crystal; symmetry; system; method; remark; highest zone-center phonon [cm-1]
Pd3AuZn; C2/c, monoclinic; -; PET-OMat-S (machine-learned potential); without LO-TO splitting; 197
C14H14N4O6; P-1, triclinic; -; r2SCAN+D3(BJ); without LO-TO splitting; 3455
Zr3CuP; Cmcm; -; PET-MAD-S 1.6 (machine-learned potential); without LO-TO splitting; 425
Co3Pd8; C2/m; -; EAM (force field); without LO-TO splitting; 237
BaSrPb2S4; P2/m, monoclinic; -; PET-MAD-S 1.6 (machine-learned potential); without LO-TO splitting; 249
InAlSb2; R3m; -1% biaxial strain in the (0001) plane; rev-vdW-DF2; without LO-TO splitting; 300
Te4As3PO2; Cm, monoclinic; -; MACE-MPA-0+D3(BJ) (machine-learned potential); without LO-TO splitting; 618
ZrPo; P6_3/mmc, hexagonal; -; WC; without LO-TO splitting; 175
MoMnCrO6; P312, trigonal; -; MACE-MPA-0 (machine-learned potential); "not the ground state; without LO-TO splitting"; 723
ordered GaTe0.5Se0.5; P6_3mc, hexagonal; -1.6% biaxial strain parallel to (0001); r2SCAN+D3(BJ); without LO-TO splitting; 304
MgAg2MnO4; P2/m; -; DFT-PBEsol; without LO-TO splitting; 646
VFeGaC; P-3m1, trigonal; -; DFT-PBEsol; without LO-TO splitting; 736
Co2Pd2Pt3; Imm2, orthorhombic; -; EAM (force field); without LO-TO splitting; 233
C10Br8N2; P21/c; -; r2SCAN+D3(BJ); without LO-TO splitting; 2150
Y3Ni2CuAl3; P-62m, hexagonal; -; SevenNet-0 (machine-learned potential); without LO-TO splitting; 274
Ag4CuCl5; R3m, rhombohedral; -; MACE-MPA-0 (machine-learned potential); without LO-TO splitting; 232